Calculated properties

Q: What does r2SCAN with spin–orbit coupling give for C15H14O4 in No. 2?
A: The valence spin splitting is 0.00 meV, the valence spin splitting coefficient α is 0.00 eV Å, the conduction spin splitting is 0.00 meV and the conduction spin splitting coefficient α is 0.00 eV Å.

Task: estimate the r2SCAN with spin–orbit coupling result for RhSbS in No. 31.
Answer: valence spin splitting 14 meV, valence spin splitting coefficient α 0.40 eV Å, conduction spin splitting 0.00 meV and conduction spin splitting coefficient α 0.08 eV Å

Q: What does r2SCAN with spin–orbit coupling give for CaMgGe2S6 in No. 15?
A: The valence spin splitting is 0.00 meV, the valence spin splitting coefficient α is 0.00 eV Å, the conduction spin splitting is 0.00 meV and the conduction spin splitting coefficient α is 0.00 eV Å.

Task: estimate the r2SCAN with spin–orbit coupling result for Rb2PbIn2O6 in No. 12.
Answer: valence spin splitting 0.00 meV, valence spin splitting coefficient α 0.00 eV Å, conduction spin splitting 0.00 meV and conduction spin splitting coefficient α 0.00 eV Å

Task: estimate the r2SCAN with spin–orbit coupling result for SrLaAgSe3 in No. 62.
Answer: valence spin splitting 0.00 meV, valence spin splitting coefficient α 0.00 eV Å, conduction spin splitting 0.00 meV and conduction spin splitting coefficient α 0.00 eV Å

Task: estimate the r2SCAN with spin–orbit coupling result for KUSiO5(OH) in P21.
Answer: valence spin splitting 0.00 meV and conduction spin splitting 0.00 meV

Task: estimate the r2SCAN with spin–orbit coupling result for CsCu2Cl3 in No. 63.
Answer: valence spin splitting 0.00 meV, valence spin splitting coefficient α 0.00 eV Å, conduction spin splitting 0.00 meV and conduction spin splitting coefficient α 0.00 eV Å

Task: estimate the r2SCAN with spin–orbit coupling result for La(OH)2I in No. 11.
Answer: valence spin splitting 0.00 meV, valence spin splitting coefficient α 0.00 eV Å, conduction spin splitting 0.00 meV and conduction spin splitting coefficient α 0.00 eV Å

Task: estimate the r2SCAN with spin–orbit coupling result for KNaTiO3 in No. 15.
Answer: valence spin splitting 0.00 meV, valence spin splitting coefficient α 0.00 eV Å, conduction spin splitting 0.00 meV and conduction spin splitting coefficient α 0.00 eV Å

Q: What does r2SCAN with spin–orbit coupling give for RbPaGeO5 in No. 15?
A: The valence spin splitting is 0.00 meV, the valence spin splitting coefficient α is 0.00 eV Å, the conduction spin splitting is 0.00 meV and the conduction spin splitting coefficient α is 0.00 eV Å.

Task: estimate the r2SCAN with spin–orbit coupling result for CaAl2Te4 in No. 66.
Answer: valence spin splitting 0.00 meV, valence spin splitting coefficient α 0.00 eV Å, conduction spin splitting 0.00 meV and conduction spin splitting coefficient α 0.00 eV Å

Q: What does r2SCAN with spin–orbit coupling give for Na2LiBiCl6 in No. 146?
A: The valence spin splitting is 5 meV, the conduction spin splitting is 19 meV and the conduction spin splitting coefficient α is 0.16 eV Å.

Q: What does r2SCAN with spin–orbit coupling give for Na2ZnSiO4 in No. 33?
A: The valence spin splitting is 5 meV and the conduction spin splitting is 0.00 meV.

Task: estimate the r2SCAN with spin–orbit coupling result for GeSi2As3 in No. 12.
Answer: valence spin splitting 0.00 meV, valence spin splitting coefficient α 0.00 eV Å, conduction spin splitting 0.00 meV and conduction spin splitting coefficient α 0.00 eV Å

Task: estimate the r2SCAN with spin–orbit coupling result for Li3LuP2 in No. 164.
Answer: valence spin splitting 0.00 meV, valence spin splitting coefficient α 0.00 eV Å, conduction spin splitting 0.00 meV and conduction spin splitting coefficient α 0.00 eV Å

Q: What does r2SCAN with spin–orbit coupling give for AlAsO4 in No. 65?
A: The valence spin splitting is 0.00 meV, the valence spin splitting coefficient α is 0.00 eV Å, the conduction spin splitting is 0.00 meV and the conduction spin splitting coefficient α is 0.00 eV Å.

Q: What does r2SCAN with spin–orbit coupling give for Ag8SeF6 in No. 148?
A: The valence spin splitting is 0.00 meV, the valence spin splitting coefficient α is 0.00 eV Å, the conduction spin splitting is 0.00 meV and the conduction spin splitting coefficient α is 0.00 eV Å.

Task: estimate the r2SCAN with spin–orbit coupling result for Rb4LuSbCl12 in P4/mmm.
Answer: valence spin splitting 0.00 meV, valence spin splitting coefficient α 0.00 eV Å, conduction spin splitting 0.00 meV and conduction spin splitting coefficient α 0.00 eV Å

Q: What does r2SCAN with spin–orbit coupling give for C17H14BrNO4 in No. 2?
A: The valence spin splitting is 0.00 meV, the valence spin splitting coefficient α is 0.00 eV Å, the conduction spin splitting is 0.00 meV and the conduction spin splitting coefficient α is 0.00 eV Å.

Q: What does r2SCAN with spin–orbit coupling give for Sr2AlSiP in P21/m?
A: The valence spin splitting is 0.00 meV, the valence spin splitting coefficient α is 0.00 eV Å, the conduction spin splitting is 0.00 meV and the conduction spin splitting coefficient α is 0.00 eV Å.

Q: What does r2SCAN with spin–orbit coupling give for K2Cr3O10 in No. 14?
A: The valence spin splitting is 0.00 meV, the valence spin splitting coefficient α is 0.00 eV Å, the conduction spin splitting is 0.00 meV and the conduction spin splitting coefficient α is 0.00 eV Å.

Task: estimate the r2SCAN with spin–orbit coupling result for RbCdCl2F in No. 123.
Answer: valence spin splitting 0.00 meV, valence spin splitting coefficient α 0.00 eV Å, conduction spin splitting 0.00 meV and conduction spin splitting coefficient α 0.00 eV Å

Task: estimate the r2SCAN with spin–orbit coupling result for CsKSnI4 in No. 107.
Answer: valence spin splitting 4 meV, valence spin splitting coefficient α 0.58 eV Å, conduction spin splitting 4 meV and conduction spin splitting coefficient α 0.55 eV Å

Task: estimate the r2SCAN with spin–orbit coupling result for Ba6Bi2AsN in No. 14.
Answer: valence spin splitting 0.00 meV, valence spin splitting coefficient α 0.00 eV Å, conduction spin splitting 0.00 meV and conduction spin splitting coefficient α 0.00 eV Å